Within DFT-r2SCAN, tetragonal Ga₂AlNAs₂ in I4̄m2 (remark: doubtful: it includes the strain energy of another functional's geometry) is found to have a formation energy of -0.3 eV per atom.
Within PET-MAD-S 1.6 (machine-learned potential), tetragonal Cs₂PbSnBrCl₅ in I4mm is found to have a formation energy of -1.7 eV per atom.
Within PET-OMat-S+D3(BJ) (machine-learned potential), a free-standing 2D crystal of orthorhombic WMoSe₂Te₂ in Pmn2₁ (1L nanosheet) is found to have a formation energy of -0.2 eV per atom.
RuPt2RhNi2 in C2 was studied in DFT-PBEsol, where its formation energy equals 0.0 eV per atom.
Within PET-MAD-S 1.6+D3(BJ) (machine-learned potential), rhombohedral Sn₃SSe₅ in R3 is found to have a formation energy of -0.5 eV per atom.
Ga2AuBi3 in P6/mmm was studied in PBE+D3(BJ) (remark: doubtful: it includes the strain energy of another functional's geometry), where its formation energy equals 0.1 eV per atom.
Within DFT-PBE, orthorhombic PdNiGeSi in Pmn2₁ is found to have a formation energy of -0.4 eV per atom.
monoclinic In₆TeSe₂S₃ in Cm was studied in r2SCAN+D4, where its formation energy equals -0.7 eV per atom.
Within AM05, orthorhombic TiNbSi₄ in F222 (remark: doubtful: it includes the strain energy of another functional's geometry) is found to have a formation energy of -0.7 eV per atom.
Within PET-MAD-S 1.6 (machine-learned potential), monoclinic TaSnS₄ in P2/m (remark: doubtful: it includes the strain energy of another functional's geometry) is found to have a formation energy of -0.8 eV per atom.
monoclinic GaLuO₃ in Cm was studied in WC (remark: doubtful: it includes the strain energy of another functional's geometry), where its formation energy equals -2.7 eV per atom.
HfWMo2SeTe7 in Pm was studied in rev-vdW-DF2, where its formation energy equals -0.3 eV per atom.
As measured, Mg2Si (Fm-3m) has a formation enthalpy of -63.59 kJ/mol (cubic). Within MACE-MPA-0 (machine-learned potential), beta-dimagnesium silicide is found to have a formation energy of -0.1 eV per atom.
Within RPBE, trigonal MgZnSSe in P3m1 (remark: doubtful: it includes the strain energy of another functional's geometry) is found to have a formation energy of -1.0 eV per atom.
A free-standing 2D crystal of trigonal Ge₂Sc₂S₅ in P3̄m1 (1L nanosheet) was studied in rev-vdW-DF2, where its formation energy equals -1.2 eV per atom.
rhombohedral MgPbSSe in R3m was studied in DFT (LDA) (remark: doubtful: it includes the strain energy of another functional's geometry), where its formation energy equals -0.9 eV per atom.
trigonal CdHgZnSe₃ in P3m1 was studied in PET-MAD-S 1.6 (machine-learned potential), where its formation energy equals -0.6 eV per atom.
Within SCAN, rhombohedral GeSb₂Se₂Te₂ in R3m (remark: doubtful: it includes the strain energy of another functional's geometry) is found to have a formation energy of -0.1 eV per atom.
Within DFT-PBE, monoclinic Ti₂GeO₆ in C2 is found to have a formation energy of -2.5 eV per atom.
cubic Zn₄SeS₃ in P4̄3m was studied in AM05, where its formation energy equals -0.7 eV per atom.
cubic PbSi₃Ge₄ in P4̄3m was studied in DFT-PBE, where its formation energy equals 0.1 eV per atom.
trigonal BaSr₂Ti₃O₉ in P3m1 was studied in MACE-MPA-0 (machine-learned potential), where its formation energy equals -3.3 eV per atom.
Within DFT (LDA), a free-standing 2D crystal of monoclinic Pb₃SnO₄ in Pm (1L nanosheet) is found to have a formation energy of -1.2 eV per atom.
orthorhombic HfZrTi₃N₅ in Imm2 was studied in DFT-PBEsol, where its formation energy equals -1.9 eV per atom.